DFT results

r2SCAN run on AlAgMg (Pnma) finished: C44 = 55.6 GPa, C55 = 20.6 GPa, C66 = 42.8 GPa
r2SCAN run on SnZnSr2O5 (Cmc21) finished: EFG Vzz (Zn) = 12.5 ×10²¹ V/m², ηQ(Zn) = 0.40, abs(CQ) for Zn = 36.7 MHz, highest pure quadrupole resonance frequency of zinc = 10.7 MHz, EFG Vzz (Sn) = 10.3 ×10²¹ V/m², ηQ(Sn) = 0.84
r2SCAN+U+rVV10 run on MoF4 (P1) finished: hole effective mass along the b axis = 5.0 m_e, hole eff. mass (15° from ab-plane normal) = 11 m_e
r2SCAN+rVV10 run on Tm2HoK3S6 (C2/m) finished: mean atomic volume = 25 Å³ per atom